DFT results

formula	symmetry	functional	volume [Å³/atom]
tetragonal La$_{3}$CuN$_{3}$	P4/mmm	PET-OMat-S (machine-learned potential)	17.8